Calculated properties

DFT-LDA run on bilayer of MoSSe (S-Mo-Se from the bottom) in AbA BaB stacking, stacking listed bottom to top, anions in uppercase (remark: not checked against measurements) finished: interlayer spacing between the facing atomic planes = 2.983 Å, electrostatic potential step (vacuum above minus below) = 1318.3 mV, interlayer shear mode of rigid layers = 22.4 cm-1, interlayer breathing mode of rigid layers = 35.8 cm-1
r2SCAN meta-GGA run on Si2ON2 (Cmc21), interstitial Co finished: distance from the Co atom to its nearest neighbour, O (charge +1) = 2.09 Å, distance from the Co atom to its nearest neighbour, N (charge 0) = 2.03 Å, distance from the Co atom to its nearest neighbour, N (charge -2) = 1.97 Å, distance from the Co atom to its nearest neighbour, N (charge -3) = 1.97 Å